{"formula": "thermal ALD of Mo on Mo(110) using MoO2(acac)2 followed by O3", "case": "doses: 10 Pa for 2 s then 100 Pa for 10 s, with 5 s purges, acac: acetylacetonate", "xc": "a mean-field microkinetic model on optB88-vdW//rev-vdW-DF2 (worse than guessing on published processes)", "remark": "this model missed its lab check; the model has no sink for the precursor's carbon, so any that stays limits growth; saturation is unsure, as dense layers rebuild the surface; no growth of Mo, with solid C favoured; that may be false, as this functional puts deposition too far uphill", "net growth per cycle (GPC) of Mo at 200 °C [atoms/nm²]": 0.00, "net growth per cycle (GPC) of Mo at 300 °C [atoms/nm²]": 0.00}